Calculations on VSb2 (I4/mcm) with DFT (r2SCAN) yield a density of 7.62 g/cm³, an energy relative to competing phases of 105 meV atom⁻¹, an energy of cohesion of 3.34 eV atom⁻¹ and a N(EF) of 0.46 per eV per atom. With DFT (r2SCAN), we obtain for ScFeAl2 (Cmcm) a density of 3.91 g/cm³, an energy relative to competing phases of 104 meV atom⁻¹, an energy of cohesion of 4.29 eV atom⁻¹ and a N(EF) of 0.53 per eV per atom. With r2SCAN+rVV10, we obtain for Sb2Po2Se (R-3m) a density of 7.64 g/cm³, an energy relative to competing phases of -12 meV atom⁻¹, an energy of cohesion of 2.77 eV atom⁻¹ and a N(EF) of 0.00 per eV per atom. Calculations on Fe5Si (P6_3/mmc) with DFT (r2SCAN) yield a density of 7.13 g/cm³, an energy of cohesion of 4.74 eV atom⁻¹ and a N(EF) of 0.397 per eV per atom. With r2SCAN+rVV10, we obtain for RuIrSe4 (Pmn2_1) a density of 8.89 g/cm³, an energy relative to competing phases of 26 meV atom⁻¹, an energy of cohesion of 4.64 eV atom⁻¹ and a N(EF) of 0.14 per eV per atom. Calculations on GeTe2 (I-42d) with r2SCAN+rVV10 yield a density of 5.36 g/cm³ and an energy of cohesion of 3.04 eV atom⁻¹. With optB86b-vdW, we obtain for KBiTe (P-3m1) a density of 4.69 g/cm³, an energy relative to competing phases of 168 meV atom⁻¹ and a N(EF) of 0.02 per eV per atom. With DFT (r2SCAN), we obtain for Nb6C (P-1) a density of 8.24 g/cm³, an energy relative to competing phases of 34 meV atom⁻¹, an energy of cohesion of 6.82 eV atom⁻¹ and a N(EF) of 0.92 per eV per atom. Calculations on Tl2TiO5 (Pnma) with r2SCAN+U+rVV10 yield a density of 8.39 g/cm³ and an energy relative to competing phases of 80 meV atom⁻¹. With DFT (r2SCAN), we obtain for Nb2MoZn6 (P3m1) a density of 8.66 g/cm³, an energy relative to competing phases of -5 meV atom⁻¹, an energy of cohesion of 3.22 eV atom⁻¹ and a N(EF) of 0.30 per eV per atom. Calculations on copper(I) borate (R32) with r2SCAN+rVV10 yield a density of 5.88 g/cm³, an energy of cohesion of 4.95 eV atom⁻¹ and a N(EF) of 0.341 per eV per atom. Calculations on AlRh3O6 (R3) with DFT (r2SCAN) yield a density of 7.11 g/cm³, an energy relative to competing phases of 50 meV atom⁻¹ and an energy of cohesion of 5.14 eV atom⁻¹. Calculations on CaMg6V5O12 (Cm) with r2SCAN+U yield a density of 4.39 g/cm³ and an energy relative to competing phases of 35 meV atom⁻¹. Calculations on Hf3MoN6 (R3) with DFT (r2SCAN) yield a density of 9.65 g/cm³, an energy relative to competing phases of 59 meV atom⁻¹ and an energy of cohesion of 6.73 eV atom⁻¹. Calculations on ScOsO4 (P2_12_12) with DFT (r2SCAN) yield a density of 7.35 g/cm³, an energy relative to competing phases of 24 meV atom⁻¹ and an energy of cohesion of 6.16 eV atom⁻¹. Calculations on Be7C2N2 (P-4m2) with DFT (r2SCAN) yield a density of 2.56 g/cm³, an energy relative to competing phases of 89 meV atom⁻¹ and an energy of cohesion of 5.29 eV atom⁻¹.